Computed values

rev-vdW-DF2 gives decomposition of adsorbed Al(CH3)Br to adsorbed AlBr and adsorbed CH3 on the Mo(321) surface (remark: this method missed its lab check; further bonds break past the saddle) an activation energy from the adsorbed reactant of 0.06 eV.
optB88-vdW//rev-vdW-DF2 gives cyclo[C(CF3)CHC(CF3)OSiHO]* → cyclo[C(CF3)CHC(CF3)OSiO]* + H* on Rh(111) (remark: the same calculation in rev-vdW-DF2 missed its lab check) an activation energy from the adsorbed reactant of 0.42 eV.
rev-vdW-DF2 gives SiH(CH3)2(a) → Si(CH3)2(a) + H(a) on the Ru(0001) facet (remark: this method missed its lab check) an activation energy from the adsorbed reactant of 0.05 eV.
optB88-vdW//rev-vdW-DF2 gives the reaction SiI3CH3* → CH3* + SiI3* on Si-terminated tetragonal MoSi2(112) (remark: the same calculation in rev-vdW-DF2 missed its lab check; the surface itself rearranges; only an estimate, as no saddle converged; further bonds break past the saddle) an activation energy from the adsorbed reactant of 0.35 eV and an Ea,app (from the gas-phase reactant) of -0.54 eV.